Computed values

[r2SCAN] amorphous mixed oxide of indium, gallium and zinc in the atomic proportions 2:1:3, O atom (bonded to 1 Ga and 3 Zn at 1.94 to 2.05 Å), defect-free, quenched sample 5 (remark: such values missed their lab check; a learned potential made the glass): C_Q(¹⁷O) = -2.21 MHz, η (EFG) = 0.53
[HSE06 on r²SCAN geometries] amorphous In-Ga-Zn oxide (In:Ga:Zn = 5:1:6), O atom (bonded to 2 In and 2 Zn at 2.03 to 2.44 Å), defect-free, quenched sample 7 (remark: such values missed their lab check; a learned potential made the glass): C_Q(¹⁷O) = -2.64 MHz
[LAK on r²SCAN geometries] amorphous InZnO_x (In/Zn = 1/2), O atom (bonded to 2 In and 2 Zn; 3.04 Å from the defect) at an O vacancy with one H 2.9 Å away (charge -1; as H on metal; the missing O was bonded to 1 In and 3 Zn; the metals nearest to the vacant site are Zn at 1.5 Å, Zn at 1.6 Å, Zn at 1.9 Å, In at 2.7 Å and In at 2.9 Å) (remark: such values missed their lab check; a learned potential made the glass; metals trap two of the electrons, and in HSE06 such forms are almost never as stable as charge +1): C_Q(¹⁷O) = -3.68 MHz
[HSE06 on r²SCAN geometries] amorphous GaZnO_x (Ga/Zn = 5/1), O atom (bonded to 2 Ga and 1 Zn; 3.78 Å from the defect) at an O vacancy holding two H (charge 0; as two H on metals; the missing O was bonded to 3 Ga; nearest metals Ga at 1.9 Å, Ga at 2.1 Å, Ga at 2.6 Å, Ga at 3.0 Å and Ga at 3.4 Å) (remark: such values missed their lab check; a learned potential made the glass; the sign means little, as η is near 1): C_Q(¹⁷O) = 4.56 MHz
[HSE06 on r²SCAN geometries] amorphous InZnO_x (In/Zn = 1/1), O atom (bonded to 3 In and 1 Zn; 2.89 Å from the defect) at an O vacancy holding two H (charge 0; as two H on metals; the missing O was bonded to 2 In and 2 Zn; nearest metals Zn at 2.0 Å, In at 2.1 Å, Zn at 2.5 Å, In at 2.7 Å and In at 3.4 Å) (remark: such values missed their lab check; a learned potential made the glass; the structure isn't a minimum in HSE06; the sign means little, as η is near 1): C_Q(¹⁷O) = -2.14 MHz
[LAK on r²SCAN geometries] amorphous InGaO_x (In/Ga = 1/1), O atom (bonded to 2 In and 1 Ga; 2.61 Å from the defect) at an O vacancy with one H 3.3 Å away (charge -1; as H on metal; the missing O was bonded to 1 In and 2 Ga; the metals nearest to the vacant site are In at 1.5 Å, Ga at 1.7 Å, Ga at 2.7 Å, Ga at 3.5 Å and In at 3.7 Å) (remark: such values missed their lab check; a learned potential made the glass; metals trap two of the electrons, and in HSE06 such forms are almost never as stable as charge +1): C_Q(¹⁷O) = 4.10 MHz
[r2SCAN] amorphous In-Zn oxide (In:Zn = 1:3), O atom (bonded to 1 In and 3 Zn; 3.94 Å from the defect) at an O vacancy (charge 0; the missing O was bonded to 2 In and 1 Zn; nearest metals Zn at 1.2 Å, In at 1.9 Å, In at 2.1 Å, Zn at 3.2 Å and Zn at 3.4 Å) (remark: such values missed their lab check; a learned potential made the glass; the sign means little, as η is near 1): C_Q(¹⁷O) = -2.90 MHz, η (EFG) = 0.94
[HSE06 on r²SCAN geometries] amorphous mixed oxide of indium, gallium and zinc in the atomic proportions 1:3:2, O atom (bonded to 1 In, 1 Ga and 2 Zn; 2.55 Å from the defect) at an O vacancy (charge 0; the missing O was bonded to 2 Ga and 1 Zn; nearest metals Ga at 1.5 Å, Ga at 1.5 Å, Zn at 2.0 Å, Ga at 2.9 Å and Zn at 3.5 Å) (remark: such values missed their lab check; a learned potential made the glass): C_Q(¹⁷O) = -1.84 MHz
[LAK on r²SCAN geometries] amorphous Ga-Zn oxide (Ga:Zn = 1:5), O atom (bonded to 1 Ga and 2 Zn; 2.91 Å from the defect) at an O vacancy holding two H (charge +2; as one H on metal and a hydroxyl; the missing O was bonded to 1 Ga and 3 Zn; nearest metals Ga at 1.8 Å, Zn at 1.9 Å, Zn at 2.5 Å, Ga at 3.2 Å and Zn at 3.2 Å) (remark: such values missed their lab check; a learned potential made the glass): C_Q(¹⁷O) = 3.38 MHz
[HSE06 on r²SCAN geometries] amorphous GaZnO_x (Ga/Zn = 1/1), O atom (bonded to 2 Ga and 1 Zn; 3.71 Å from the defect) at interstitial H (charge -1; as a hydroxyl; nearest metals Zn at 2.2 Å, Zn at 2.3 Å, Ga at 2.4 Å, Ga at 2.5 Å and Zn at 2.6 Å) (remark: such values missed their lab check; a learned potential made the glass; metals trap two of the electrons; includes a lasting rearrangement of the glass): C_Q(¹⁷O) = 6.38 MHz
[HSE06 on r²SCAN geometries] amorphous mixed oxide of indium, gallium and zinc in the atomic proportions 5:1:3, O atom (bonded to 2 In and 2 Zn; 3.09 Å from the defect) at interstitial H (charge -1; as a hydroxyl; nearest metals In at 2.3 Å, Zn at 2.5 Å, In at 2.5 Å, In at 2.7 Å and Zn at 3.0 Å) (remark: such values missed their lab check; a learned potential made the glass; metals trap two of the electrons, and in HSE06 such forms are almost never as stable as charge +1; includes a lasting rearrangement of the glass): C_Q(¹⁷O) = -1.33 MHz
[r2SCAN] amorphous GaZnO_x (Ga/Zn = 2/1), O atom (bonded to 2 Ga and 1 Zn; 3.20 Å from the defect) at an O vacancy with one H 2.0 Å away (charge -1; as H on metal; the missing O was bonded to 2 Ga and 2 Zn; the metals nearest to the vacant site are Ga at 1.5 Å, Zn at 1.6 Å, Ga at 2.0 Å, Zn at 2.7 Å and Zn at 2.8 Å) (remark: such values missed their lab check; a learned potential made the glass; metals trap two of the electrons): C_Q(¹⁷O) = 5.36 MHz, η (EFG) = 0.30
[r2SCAN] amorphous InGaZnO4 (cooled at 270 K/ps), O atom (bonded to 1 In and 2 Ga; 3.31 Å from the defect) at an O vacancy with one H 2.7 Å away (charge -1; as H on metal; the missing O was bonded to 1 In, 1 Ga and 1 Zn; the metals nearest to the vacant site are In at 1.3 Å, Ga at 1.6 Å, Zn at 2.7 Å, In at 3.1 Å and Ga at 3.4 Å) (remark: such values missed their lab check; a learned potential made the glass; metals trap two of the electrons, and in HSE06 such forms are almost never as stable as charge +1): C_Q(¹⁷O) = 4.55 MHz, η (EFG) = 0.43
[LAK on r²SCAN geometries] amorphous InZnO_x (In/Zn = 2/1), O atom (bonded to 3 In; 3.27 Å from the defect) at interstitial H (charge -1; as a hydroxyl; nearest metals Zn at 2.4 Å, In at 2.5 Å, Zn at 2.6 Å, In at 2.8 Å and In at 3.1 Å) (remark: such values missed their lab check; a learned potential made the glass; metals trap two of the electrons, and in HSE06 such forms are almost never as stable as charge +1; includes a lasting rearrangement of the glass): C_Q(¹⁷O) = 4.00 MHz
[HSE06 on r²SCAN geometries] a-In₂O₃, O atom (of a hydroxyl; neighbours In at 2.23 Å (which has 6 O), In at 2.38 Å (5 O), In at 2.59 Å (5 O); H at 0.986 Å; 0.99 Å from the defect) at interstitial H (charge -1; as a hydroxyl; nearest metals In at 2.5 Å, In at 2.6 Å, In at 2.8 Å, In at 2.9 Å and In at 3.0 Å) (remark: such values missed their lab check; a learned potential made the glass; it may ionize in a larger cell; metals trap two of the electrons, and in HSE06 such forms are almost never as stable as charge +1; includes a lasting rearrangement of the glass): C_Q(¹⁷O) = -5.11 MHz, η (EFG) = 0.48
[HSE06 on r²SCAN geometries] amorphous InGaO_x (In/Ga = 3/1), O atom (bonded to 4 In at 2.09 to 2.56 Å), defect-free, quenched sample 6 (remark: such values missed their lab check; a learned potential made the glass; the sign means little, as η is near 1): C_Q(¹⁷O) = -2.60 MHz